r²SCAN run on tetragonal cesium perrhenate (No. 141), (001) face, 11.0 Å film finished: ionization energy = 7.72 eV
LDA run on Au3SnSb2 (I4/mmm), neutral Sb-on-Au antisite (next to 5 Sb and 1 Sn), 30-atom cell, from the pure elements (remark: doubtful: it includes the strain energy of another functional's geometry) finished: ΔEf = -0.32 eV
EAM (force field) run on tetragonal Zr2Co2Au (No. 127), (100) face, 10.4 Å film finished: surface energy per unit area = 1.73 J/m2
LDA run on tetragonal K3SiF7 (No. 127), neutral F vacancy (V_F) (3-fold site), 44-atom cell finished: total magnetic moment per cell = 0.999 μ_B, largest single-site spin moment (m_max) = 0.200 μ_B
PBEsol run on MoSSe, P-for-S substitution (P_S) in a sheet, 1 in 12 (remark: doubtful) finished: CBM depth below vacuum = 5.69 eV
PBEsol+D3(BJ) run on tetragonal AlGaTe5 (No. 82) finished: hole effective mass (harmonic mean over directions) = 0.226 mₑ, isotropic shear modulus μ (Hill approximation) = 25.12 GPa, VRH-averaged elastic modulus E = 61.19 GPa, maximum phonon frequency at Γ (simulation cell) = 326.5 1/cm, formation energy referenced to the I4/m phases of Ga2Te5 and Al2Te5 = 0.928 meV per atom, Poisson's ratio (Hill) = 0.218
HSE06 run on trigonal Rh2Al2Si (No. 164) finished: calculated electronic band gap = 0.00 eV
r²SCAN run on monoclinic Co3PtNi2 (No. 12), (110) face, 9.7 Å film finished: workfunction = 4.51 eV